Simulation summary

DFT (LDA) gives Sr$_2$IrZn (R3m, rhombohedral) a mean density of states in a window of roughly ±0.2 eV centred on E$_F$ of 0.669 states/eV per atom.
MS2 gives MoGe (Pm$\bar{3}$m, cubic) (lattice fixed to that of MoSi) a mean density of states in a window of roughly ±0.2 eV centred on E$_F$ of 1.141 states/eV per atom.
MS1 gives YCuInGa4 (P4/mmm) a mean density of states in a window of roughly ±0.2 eV centred on E$_F$ of 0.386 states/eV per atom.
DFT (r2SCAN) predicts that NbP (Cmcm) has a mean density of states in a window of roughly ±0.2 eV centred on E$_F$ of 0.484 states/eV per atom and an average Fermi velocity of 4.780 10⁵ m/s.
r2SCAN+rVV10 predicts that Co$_3$PdMn$_4$ (Im$\bar{3}$m, cubic) (lattice fixed to that of Co$_3$NiMn$_4$) has a mean density of states in a window of roughly ±0.2 eV centred on E$_F$ of 0.624 states/eV per atom, a spin polarization ratio near the Fermi energy of 84.91 % and a max. atomic spin moment m$_s$ of 3.309 μB.
DFT (r2SCAN) gives Zr$_2$P$_2$O (C2/m, monoclinic) (-3% (100) biaxial strain, out-of-plane dimension fixed) a mean density of states in a window of roughly ±0.2 eV centred on E$_F$ of 0.145 states/eV per atom, an elastic strain energy of 29.69 meV per atom and a ⟨σ$_∥$⟩ (tension positive) of -9.018 GPa.
hybrid DFT (HSE06) gives TaNb$_3$Ni$_2$ (Amm2, orthorhombic) (-2.4% (100) biaxial strain) a mean density of states in a window of roughly ±0.2 eV centred on E$_F$ of 0.613 states/eV per atom, an elastic strain energy of 8.394 meV per atom and a ⟨σ$_∥$⟩ (tension positive) of -3.305 GPa.
hybrid DFT (HSE06) gives Sn5Si2C (P3m1) a mean density of states in a window of roughly ±0.2 eV centred on E$_F$ of 0.139 states/eV per atom.
DFT (r2SCAN) predicts that SnCGeSi5 (Pmm2) has a mean density of states in a window of roughly ±0.2 eV centred on E$_F$ of 0.059 states/eV per atom.
TASK gives Ga$_2$SbBi (I$\bar{4}$2d, tetragonal) (lattice fixed to that of In$_2$SbBi) a mean density of states in a window of roughly ±0.2 eV centred on E$_F$ of 0.028 states/eV per atom.
HISS predicts that Zr$_4$N (Cmmm, orthorhombic) has a mean density of states in a window of roughly ±0.2 eV centred on E$_F$ of 0.277 states/eV per atom.
HSE12s predicts that Pd$_2$Ga$_3$ (P$\bar{3}$m1, trigonal) (lattice fixed to that of Pd$_2$Al$_3$) has a mean density of states in a window of roughly ±0.2 eV centred on E$_F$ of 0.225 states/eV per atom.
hybrid DFT (HSE06) gives V$_2$MoCr (F$\bar{4}$3m, cubic) (-1.5% (001) biaxial strain) a mean density of states in a window of roughly ±0.2 eV centred on E$_F$ of 0.678 states/eV per atom, an average Fermi velocity of 6.139 10⁵ m/s, an elastic strain energy of 6.454 meV per atom and a ⟨σ$_∥$⟩ (tension positive) of -5.909 GPa.
LDA (VWN) gives Zr$_3$S$_4$Te$_2$ (P3m1, trigonal) a mean density of states in a window of roughly ±0.2 eV centred on E$_F$ of 0.271 states/eV per atom.
OFR2 gives MoPt$_2$ (Immm, orthorhombic) (-1.6% (100) biaxial strain) a mean density of states in a window of roughly ±0.2 eV centred on E$_F$ of 0.611 states/eV per atom, an average Fermi velocity of 5.259 10⁵ m/s, an elastic strain energy of 14.00 meV per atom and a ⟨σ$_∥$⟩ (tension positive) of -9.355 GPa.
HSE12 gives Sc$_3$WRu$_4$ (P4/mmm, tetragonal) a mean density of states in a window of roughly ±0.2 eV centred on E$_F$ of 0.262 states/eV per atom.
LDA (VWN) gives Hf$_2$Mo (C2/m, monoclinic) a mean density of states in a window of roughly ±0.2 eV centred on E$_F$ of 1.434 states/eV per atom and an average Fermi velocity of 3.194 10⁵ m/s.
r2SCAN+rVV10 predicts that Pt2Mo-type VNi2 (Immm) has a mean density of states in a window of roughly ±0.2 eV centred on E$_F$ of 0.804 states/eV per atom, an average Fermi velocity of 3.679 10⁵ m/s, a direction-averaged ω$_p$ of 5.479 eV and an orientation-averaged ρλ product of 6.816 10⁻¹⁶ Ω m².
DFT-PBEsol gives Al$_2$B$_2$N$_2$SbAs (Cm, monoclinic) (lattice fixed to that of Ga$_2$B$_2$N$_2$SbAs) a mean density of states in a window of roughly ±0.2 eV centred on E$_F$ of 0.051 states/eV per atom.
optB88-vdW predicts that V6MoW3 (Amm2) (on the lattice of Nb6MoW3) has a mean density of states in a window of roughly ±0.2 eV centred on E$_F$ of 1.318 states/eV per atom.
DFT (LDA) gives VPd$_2$ (Immm, orthorhombic) a mean density of states in a window of roughly ±0.2 eV centred on E$_F$ of 0.849 states/eV per atom and an average Fermi velocity of 3.919 10⁵ m/s.
BLYP predicts that Ti$_4$CuC$_2$Sb (P$\bar{6}$m2, hexagonal) has a mean density of states in a window of roughly ±0.2 eV centred on E$_F$ of 0.761 states/eV per atom.
SG4 predicts that Y$_3$Pd$_2$Al (P4/mmm, tetragonal) has a mean density of states in a window of roughly ±0.2 eV centred on E$_F$ of 0.623 states/eV per atom.
DFT (r2SCAN) predicts that Zr2MoC (P-6m2) has a mean density of states in a window of roughly ±0.2 eV centred on E$_F$ of 0.909 states/eV per atom.